Calculated properties

- Ga3Al4P6Sb [R3m]: DFT (PBEsol) E_f -0.4 eV/atom
- orthorhombic AlTlCaS4 [Cmcm]: mTASK (remark: doubtful) directional harmonic mean hole mass ⟨1/m_h*⟩⁻¹ 1.457 m0
- TaSi4C5 [P3m1]: GFN1-xTB (tight binding) cell volume per atom 12 Å³ per atom
- tetragonal In2BC2 [I4/mmm]: optB88-vdW D(E) averaged from about 0.2 eV below to about 0.2 eV above E_F 0.192 states/eV per atom
- SbB3P2As2 [P3m1]: r2SCAN meta-GGA lowest ω_opt(Γ) (< 0 if imaginary) 47.33 cm⁻¹
- SrPd [R-3m]: HSE06 hybrid DFT cell volume per atom 35 Å³ per atom
- monoclinic Tl2CaBr4 [C2/m]: rVV10 calculated band-gap energy 3.0 eV
- triclinic ZrTeSe2S2 [P-1]: rVV10 CBM effective mass 0.14 m0